Compound	Space group	Theory	Remark	Result
CsNdSnS4	P2_1/m	HSE06	4f levels left out	computed least direct gap 3.14 eV; computed band gap with spin-orbit coupling 3.03 eV; computed least direct gap with spin-orbit coupling 3.14 eV
FrKS	P4/nmm	HSE06	-	computed least direct gap 2.95 eV; computed band gap with spin-orbit coupling 2.87 eV; computed least direct gap with spin-orbit coupling 2.87 eV
Cs2P2S6	Immm	HSE06	-	computed least direct gap 2.93 eV; computed band gap with spin-orbit coupling 2.91 eV
K2SnAs2Se6	P-3	HSE06	-	computed least direct gap 1.63 eV; computed band gap with spin-orbit coupling 1.33 eV; computed least direct gap with spin-orbit coupling 1.60 eV
TlFeBr5	P-1	HSE06	-	computed least direct gap 2.29 eV; computed band gap with spin-orbit coupling 2.17 eV
delafossite LuAgO2	R-3m	HSE06	-	computed least direct gap 4.37 eV; computed band gap with spin-orbit coupling 3.44 eV
TlCd(NO2)3	R3	r2SCAN	-	computed least direct gap 2.50 eV; computed band gap with spin-orbit coupling 2.33 eV
NaNpW2O8	I-4	HSE06	-	computed least direct gap 2.47 eV
CaCd2ZnO4	P2/m	HSE06	-	computed least direct gap 2.21 eV; computed band gap with spin-orbit coupling 2.07 eV
LiCaRhF6	P-31c	HSE06	-	computed least direct gap 4.74 eV; computed band gap with spin-orbit coupling 4.63 eV; computed least direct gap with spin-orbit coupling 4.65 eV
BiGeF5	P1	HSE06	-	computed least direct gap 5.37 eV; computed band gap with spin-orbit coupling 4.19 eV; computed least direct gap with spin-orbit coupling 4.38 eV
AgCuO2	C2/m	HSE06	-	computed least direct gap 1.20 eV; computed band gap with spin-orbit coupling 0.82 eV; computed least direct gap with spin-orbit coupling 1.19 eV
Fr2RbAgF6	Fm-3m	r2SCAN	-	computed least direct gap 1.56 eV; computed band gap with spin-orbit coupling 1.54 eV
K2NiCl3F	Immm	HSE06	-	computed least direct gap 4.87 eV
TlHg2PdBr8	P-1	HSE06	-	computed least direct gap 0.73 eV; computed band gap with spin-orbit coupling 0.67 eV
TlPm(SeO4)2	C2/m	r2SCAN	4f levels left out	computed least direct gap 4.71 eV; computed band gap with spin-orbit coupling 4.42 eV; computed least direct gap with spin-orbit coupling 4.68 eV
KInP2O7	P21/c	HSE06	-	computed least direct gap 6.01 eV; computed band gap with spin-orbit coupling 6.01 eV
Rb3TlTe2O8	P-3m1	HSE06	-	computed least direct gap 3.98 eV; computed band gap with spin-orbit coupling 3.41 eV; computed least direct gap with spin-orbit coupling 3.94 eV
Ac2CuO4	I4/mmm	HSE06	-	computed least direct gap 3.33 eV; computed band gap with spin-orbit coupling 3.17 eV
BaCuCoF6	C2	HSE06	-	computed least direct gap 3.56 eV
Bi2MgNiO6	P2_1/c	HSE06	-	computed least direct gap 0.79 eV
TlAlV2O8	C2/m	HSE06	-	computed least direct gap 3.70 eV; computed band gap with spin-orbit coupling 3.53 eV; computed least direct gap with spin-orbit coupling 3.70 eV
BaTiSiO5	C2/c	HSE06	-	computed least direct gap 4.16 eV; computed band gap with spin-orbit coupling 4.12 eV
lithium tellurite	C2/c	GW (G0W0 from r2SCAN)	-	computed least direct gap 6.23 eV; quasiparticle weight at valence top 0.78; quasiparticle weight at conduction bottom 0.82; computed band gap with spin-orbit coupling 6.00 eV; computed least direct gap with spin-orbit coupling 6.22 eV
Rb3BiNp2Te6	C2/m	HSE06	-	computed least direct gap 2.36 eV
Ba5Si2N6	P2_12_12_1	HSE06	-	computed least direct gap 2.51 eV; computed band gap with spin-orbit coupling 2.47 eV
NpHBr2	P6_3/mmc	HSE06	-	computed least direct gap 3.27 eV
BiAsO3	P2_1/c	HSE06	-	computed least direct gap 3.46 eV; computed band gap with spin-orbit coupling 3.01 eV; computed least direct gap with spin-orbit coupling 3.11 eV
NaRhP2O7	P21	r2SCAN	-	computed least direct gap 2.02 eV
CuMnInTe3	Cm	HSE06	-	computed least direct gap 1.56 eV; computed band gap with spin-orbit coupling 1.46 eV
potassium pyruvate	P2_1/c	r2SCAN+rVV10	-	computed least direct gap 2.94 eV
LiFePuO6	P42nm	HSE06	-	computed least direct gap 2.49 eV